First-principles data

At the SCAN level, C incorporated on the N sublattice (site 3 of 5) in orthorhombic scandium indium nitride (Sc₃InN₄) in Pmmm, no. 47 (1 in 16) (remark: doubtful: it includes the strain energy of another functional's geometry) shows a substitution energy of 3.68 eV.

At the DFT (PBE) level, a neutral Mo-site vacancy in hexagonal hafnium molybdenum nitride (HfMoN₂) in P6̄m2, no. 187 (36-atom cell) shows a mean outward shift of the defect site's first shell of neighbours of 0.150 Å and a largest shift of a host atom of 0.284 Å.

According to HSEsol, PbSiGe10 in P1 (remark: doubtful: it includes the strain energy of another functional's geometry) has an energy of mixing from PbGe5 and SiGe5 in the P21 structure of 15.72 meV/atom.

According to DFT (PBEsol), the trigonal intermetallic Au₃CuSn₄(101̄0) surface in P3̄m1, no. 164 (11.1 Å film) has a density of states within about 0.2 eV of the Fermi level of 0.478 states/eV per atom.

At the DFT (PBE) level, NiPtGeSi in Pmn21 shows an elastic Debye temperature of 329.6 K.

According to r²SCAN0, Sn substituting for Al in InAlS3 in R-3 (1 in 6) (remark: doubtful) has a net spin moment of the cell of 0.500 μB and a largest spin moment on one atom of 0.125 μB.

According to PBE+D3(BJ), a neutral O interstitial in rhombohedral magnesium zinc oxide (Mg₃ZnO₄) in R3̄m, no. 166 (32-atom cell) has a computed widest gap near the Fermi level of 2.975 eV and a computed gap between filled and empty levels of 2.975 eV.

According to DFT (PBE), a neutral Ge-site vacancy in tetragonal germanium(IV) oxide (24-atom cell, O-rich) has a formation energy of 6.19 eV.

At the PBE+D3(BJ) level, hexagonal Al₄AsB₄N₄P₃ in P6̄m2, no. 187 shows an energy of mixing from AlBNAs and AlBNP in the P-6m2 structure of -3.855 meV/atom.

At the PBE+D3(BJ) level, orthorhombic gold aluminum selenide (AuAlSe₂) in Pmn2₁, no. 31 shows a hole mass (harmonic mean over directions) of 0.258 m_e.

According to DFT (PBEsol), a neutral Co interstitial in YCoGa5 in P4/mmm (28-atom cell, from the pure elements) (remark: doubtful: it includes the strain energy of another functional's geometry) has a formation energy of 0.38 eV.

At the hybrid DFT (HSE06) level, hexagonal Ge₃Si in P6₃mc, no. 186 (under -1.6% of biaxial strain in the (0001) plane) shows a computed widest gap near the Fermi level of 0.809 eV and a computed gap between filled and empty levels of 0.809 eV.

According to DFT (PBEsol), cubic Ba₄OS₃ in Pm3̄m, no. 221 has a transverse speed of sound in a polycrystal of 2.450 km/s and an elastic Debye temperature of 262.5 K.

According to DFT (PBE), orthorhombic indium gallium telluride (InGaTe₂) in I222, no. 23 has a volume of 31.2 Å³ per atom.

According to DFT (PBE), a neutral O interstitial in InGaAl2N4 in Pm (32-atom cell, from the pure elements) has a formation energy of 0.36 eV.

At the DFT (PBEsol) level, tetragonal HfN₄Si₂ in I4̄2d, no. 122 shows a mean electronic relative permittivity of 6.504, a long-wavelength refractive index (mean over directions) of 2.550 and a birefringence (extraordinary less ordinary index) of -0.117.

According to DFT (PBE), the NiAs-type manganese monoantimonide(101̄0) surface (10.6 Å film) has a density of states within about 0.2 eV of the Fermi level of 0.555 states/eV per atom, a spin polarisation near the Fermi level of 6.40 % and a largest spin moment on one atom of 3.424 μB.

According to TPSS, trigonal tantalum vanadium nitride (TaVN₂) in P31m, no. 157 has a computed band gap of 0.00 eV.

According to DFT (PBE), the β-AlPt(110) surface (15.3 Å film) has a work function of 4.74 eV.

At the PET-OMat-S+D3(BJ) (machine-learned potential) level, the (0001) surface of A-type Lu2O3 in P-3m1 (11.5 Å film) shows a surface energy of 1.09 J/m².

According to DFT (PBE), a neutral Sr-on-Ca antisite defect in tetragonal strontium calcium titanium oxide (SrCaTi₂O₆) in I4̄2m, no. 121 (40-atom cell, from the pure elements) has a formation energy of -0.05 eV.

At the rev-vdW-DF2 level, H incorporated on the O sublattice (site 1 of 5) in orthorhombic tin tungsten oxide (SnWO₅) in Pmma, no. 51 (10% H) shows a density of states within about 0.4 eV of the Fermi level of 0.168 states/eV per atom.

At the DFT-LDA level, Zr3GeO8 in I-42m shows a formation energy of -3.39 eV per atom.

At the hybrid DFT (HSE06) level, the (11-20) surface of ferroelectric LiNbO3 in R3c (10.3 Å film) shows an electron affinity of 3.51 eV. In experiments on LiNbO3 (R3c), the electron affinity is 1.5 eV.